Computed values

compound	space group	case	theory	remark	result
anatase (TiO2)	-	N–Al complex (N_O–Al_Ti)	HSE06	-	total magnetic moment in charge state +4 0 μB; total magnetic moment in charge state +1 1 μB; total magnetic moment in charge state -2 0 μB
BaTi4O9	No. 59	Mn incorporated on the Ti sublattice (Mn_Ti), 4e Wyckoff site, (x, y, z) = (0.25, 0.63, 0.25)	r2SCAN with HSE06 band edges	further charges may be stable	PL band width W(300 K) for hole capture by the -1 state 0.70 eV